Simulation summary

With BEEF-vdW, we obtain for NaNiO2 (sodium nickel dioxide) (space group P2_1/c) a net magnetic moment of 0.25 μB/atom.

With r2SCAN meta-GGA, we obtain for ZnNi2V2O8 (space group Cmce) a net magnetic moment of 0.31 μB/atom.

With rMS-RPBEl, we obtain for MnPd2In (space group Fm-3m) (at 5 GPa) a net magnetic moment of 1.10 μB/atom.

Calculations on SnHfV2S8 (space group P2/m) with HSE06+D3(BJ) (remark: doubtful: the cell isn't fully relaxed) yield a net magnetic moment of 0.17 μB/atom.

With GGA-PBEsol, we obtain for Pt2NiGa (space group P4/mmm) a net magnetic moment of 0.13 μB/atom.

With LDA+U+SOC, we obtain for half-Heusler ErPtBi (+2% biaxial strain in the (001) plane) a net magnetic moment of 0.94 μB/atom.

With PBEsol+U, we obtain for anti-ThCr2Si2-type Gd2BiO2 (+1% uniaxial strain along [001]) a net magnetic moment of 2.80 μB/atom.

With HSE06 hybrid DFT, we obtain for Co4PtNi (space group P6/mmm) (at 3 GPa) a net magnetic moment of 1.54 μB/atom.

Calculations on Co2RhAl3 (space group P4/mmm) with r2SCAN meta-GGA yield a net magnetic moment of 0.09 μB/atom.

With r2SCAN meta-GGA, we obtain for Mn3Co4Ge (space group I4/mmm) (+1.6% biaxial strain in the (100) plane, other dimensions held) a net magnetic moment of 1.64 μB/atom.

Calculations on cesium sodium iron chloride double perovskite (+2.25% shear strain between [001] and [110]) with r2SCAN meta-GGA yield a net magnetic moment of 0.50 μB/atom.

With vdW-DF-cx, we obtain for corundum vanadium trioxide (-3% biaxial strain in the (10-10) plane) a net magnetic moment of 0.41 μB/atom.